RPBE//rev-vdW-DF2 gives N2H4* → 2 NH2* on Ru(10-15) with 1.8 EtCp/nm² preadsorbed (1.69 nm² cell) (remark: not checked against measurements) a reaction energy (each species adsorbed separately) of -2.67 eV.
rev-vdW-DF2 gives the surface dissociation step HCN* + * → CN* + H* on Ni/Si-terminated NiSi(111) (remark: not checked against measurements) a reaction energy (each species adsorbed separately) of 0.37 eV.
RPBE//rev-vdW-DF2 predicts that the reaction Si2H6* + F* → SiH3SiH2* + HF* on Ru/Si-terminated CsCl-type RuSi(110) precovered with 12.3 F per nm² (0.97 nm² cell) (remark: not checked against measurements; the surface itself rearranges; the layer rearranges into a lower form than its reference; an adsorbed state may be short-lived; it may split as it lands; a pose with a barely broken bond is lower; an adsorbate has partly split; the layer has a lower arrangement that the search missed; may include a further rebuilding of the surface) has a reaction energy (each species adsorbed separately) of 1.05 eV.
HSE06-D3(BJ)//r²SCAN+rVV10 predicts that the ligand transfer F* + Al(CH3)3 → CH3* + AlF(CH3)2, which hands CH3 to a top Mg atom (originally bonded to 5 F; already with 1 CH3 in place of as many F) on MgF2(110) (1.58 nm² cell) (remark: not checked against measurements; a state may be metastable) has a reaction energy (from the separated reactants to the separated products, in the surface's lowest form found) of 1.48 eV.
rev-vdW-DF2 gives CH3CH2OH* → CH2CH2OH* + H* on Pt(111) (remark: not checked against measurements) a reaction energy (each species adsorbed separately) of -0.12 eV.
r²SCAN+rVV10 gives the reaction La-O + NH3 → La-NH2 + H-O of one molecule with one La-O bond in a-La2Si2O7 (mean over 3 typical bonds) (remark: this method missed its lab check on reaction energies; a learned potential made the glass; the search is unsure in glasses with a metal; at some sites the attacked bond doesn't fully break; at some sites it includes a lasting rearrangement of the glass) a reaction energy (from the free gas and the empty glass, negative if favourable) of 1.09 eV.
r²SCAN+rVV10//rev-vdW-DF2 gives SiCH3* → CH3* + Si* on Al/Cu-terminated η2-CuAl(001) (axes b < c < a) (remark: not checked against measurements) a reaction energy (each species adsorbed separately) of -0.13 eV.
r²SCAN+rVV10//rev-vdW-DF2 predicts that the elementary step CH2CH(CH)O* + O* → CHCH(CH)O* + OH* on Rh(100) (remark: not checked against measurements) has a reaction energy (each species adsorbed separately) of 0.05 eV.
HSE06-D3(BJ)//r²SCAN+rVV10 predicts that the reaction O-H* + O-SiH(NMe2)2* → (O)2SiH(NMe2)* + HNMe2 (later ligand exchange; following O-H* + SiH(NMe2)3 → O-SiH(NMe2)2* + HNMe2; the grafted Si is bonded to one O of the surface) on hydroxylated α-Al2O3 substrate, (0001) face, bridging OH site density 15.3 nm⁻² (1.37 nm² cell) (remark: not checked against measurements) has a reaction energy (to the separated products, at the best site found) of 0.16 eV.
RPBE//r²SCAN+rVV10 gives the etch step (*Si)2(*SiH)SiH + Br(g) → (*Si)2(*SiH)Si• + HBr(g) (Br• taking H) on Si(100)-(2×1), with one H on each dimer atom (1.18 nm² cell) (remark: not checked against measurements; without the halogen atom's spin-orbit coupling) a reaction energy (from the separated reactants to the separated products) of -0.52 eV.
rev-vdW-DF2//r²SCAN+rVV10 predicts that the reaction O-AlBr2* + NH3 → O-AlBr(NH2)* + HBr (co-reactant's ligand exchange; following O-H* + AlBr3 → O-AlBr2* + HBr; the grafted Al is bonded to one O and one OH of the surface) on hydroxylated α-cristobalite SiO2(101) (single silanols, 4.9 OH/nm²) (1.63 nm² cell) (remark: not checked against measurements) has a reaction energy (from the separated reactants to the separated products, at the best site found) of 0.64 eV.
optB88-vdW//rev-vdW-DF2 gives the reaction CH3CH(CH3)NH2* → CH3CH(CH3)NH* + H* on Co/Si-terminated CoSi2(110) (remark: not checked against measurements) a reaction energy (each species adsorbed separately) of -0.39 eV.
r²SCAN on r²SCAN+rVV10 geometries predicts that the reaction Si-O + H2 → Si-H + H-O of one molecule with one Si-O bond in a-SiO_x with x = 1.75 (simulation cell: Si40O70) (at one 1.63 Å bond picked as typical, with the attacked Si bonded to 3 O and 1 Si, and the leaving O to 2 Si at an angle of 144° to the bond) (remark: the same calculation in r2SCAN+rVV10 missed its lab check on reaction energies; the glass is a bond-switching model) has a reaction energy (from the free gas and the empty glass, negative if favourable) of 1.71 eV.
optB88-vdW//rev-vdW-DF2 gives the reaction Zr(N(CH3)2)2* + H* → Zr(N(CH3)2)* + HN(CH3)2* on Al-terminated D023-ZrAl3(110) (remark: this method puts whole depositions too far uphill) a reaction energy (each species adsorbed separately) of 0.70 eV.
optB88-vdW//rev-vdW-DF2 predicts that SiBrCl_ad → SiBr_ad + Cl_ad on the (010) facet of ScSi terminated by both Sc and Si (axis lengths c < a < b) (remark: not checked against measurements; an adsorbate has partly split) has a reaction energy (each species adsorbed separately) of -1.31 eV.
PBE0-D3(BJ) on r²SCAN+rVV10 geometries gives the reaction Al-O + HCl → Al-Cl + H-O of one molecule with one Al-O bond in a-Al2SiO5 (at one 1.81 Å bond picked as typical, with the attacked Al bonded to 4 O, and the leaving O to 1 Si and 2 Al at angles of 112° and 122° to the bond) (remark: the same calculation in r2SCAN+rVV10 missed its lab check on reaction energies; a learned potential made the glass; other bonds change too; the search is unsure in glasses with a metal) a reaction energy (from the free gas and the empty glass, negative if favourable) of 1.22 eV.
r²SCAN+rVV10//rev-vdW-DF2 gives H abstraction from CH3OH* forming CH3O* and H* on Ir(211) functionalized with 1.6 acac per nm² (1.82 nm² cell, acac: acetylacetonate) (remark: not checked against measurements; the layer has a lower arrangement that the search missed; the search may have missed a lower arrangement of the layer) a reaction energy (each species adsorbed separately) of -0.55 eV.
r²SCAN+rVV10//rev-vdW-DF2 gives the surface reaction Si2H6(a) → SiH3SiH2(a) + H(a) on the Si termination of NbSi2(10-12) in the presence of 13.7 preadsorbed Si atoms per nm² (1.53 nm² cell) (remark: not checked against measurements; the layer has a lower arrangement that the search missed) a reaction energy (each species adsorbed separately) of -1.12 eV.
r²SCAN+rVV10 gives the reaction O-H* + SiH3(NiPr2) → O-SiH3* + HNiPr2 (first ligand exchange) on GaN(0001), with OH on three in four of the top Ga atoms and H2O on the rest (1.05 nm² cell) (remark: not checked against measurements; other bonds change too; the polar slab has an unscreened field) a reaction energy (from the separated reactants to the separated products) of -0.59 eV, a reaction energy (from the separated reactants to the adsorbed products, before desorption) of -1.05 eV and a desorption energy of the gaseous product of 0.46 eV.
rev-vdW-DF2 gives the surface reaction CH3CH2OH(ads) → CH3CHOH(ads) + H(ads) on Mo(110) precovered with 2.3 ethylcyclopentadienyl groups per nm² (1.75 nm² cell) (remark: not checked against measurements) a reaction energy (each species adsorbed separately) of -0.57 eV.
optB88-vdW//rev-vdW-DF2 gives the surface dissociation step SiHI* + * → SiH* + I* on Si/Ti-terminated Ti5Si3(0001) (remark: not checked against measurements; the program warned about an electronic state) a reaction energy (each species adsorbed separately) of -1.03 eV.
rev-vdW-DF2 gives the reaction TaCp2* + H* → Ta(Cp)* + CpH* on Si-terminated TaSi2(10-12) (remark: this method puts whole depositions too far uphill) a reaction energy (each species adsorbed separately) of -1.27 eV.
r²SCAN on r²SCAN+rVV10 geometries gives the reaction Si-O + HCl → Si-Cl + H-O of one molecule with one Si-O bond in a-MgSiO3 (mean over 3 typical bonds) (remark: the same calculation in r2SCAN+rVV10 missed its lab check on reaction energies; a learned potential made the glass; the search is unsure in glasses with a metal; many such bonds gave no path) a reaction energy (from the free gas and the empty glass, negative if favourable) of 1.46 eV.
r²SCAN on r²SCAN+rVV10 geometries predicts that the reaction Si-O + HBr → Si-Br + H-O of one molecule with one Si-O bond in amorphous SiOCN (hydrogen content 11 at.%, cell composition Si40O40N18C10H14) (at one 1.63 Å bond picked for a low transition state, with the attacked Si bonded to 4 O, and the leaving O to 2 Si at an angle of 144° to the bond) (remark: the same calculation in r2SCAN+rVV10 missed its lab check on reaction energies; the glass is a bond-switching model) has a reaction energy (from the free gas and the empty glass, negative if favourable) of 0.16 eV.